First-principles data

aniline adsorbed on α-cristobalite SiO2(101) with 4.9 OCH3 per nm², molecular adsorption, coverage 0.61 nm⁻² by r²SCAN+rVV10 (remark: not checked against measurements; at best metastable, as a reacted form is lower in r2SCAN+rVV10) → adsorption energy (negative if bound) -0.64 eV
HfO₂-on-silicon system with (001) substrate orientation, O atom (bonded to 3 Hf at 2.03 to 2.16 Å; 4.6 Å from the defect's centre; 4.4 Å into the amorphous HfO2 from the interface) at a Si dangling bond (backed by three Si) with added O (charge -1; 0.1 Å into the amorphous HfO2 from the interface) in a stack by PBEsol ΔSCF on HSE06 geometries (remark: atoms' shifts narrowly missed their lab check; one small model of the interface) → ΔEB(O 1s) relative to the same atom in the defect-free system -0.43 eV, O 1s binding-energy shift excluding final-state screening, vs. the same atom with no defect -0.33 eV, final-state term of ΔEB(O 1s) relative to the same atom in the defect-free model -0.10 eV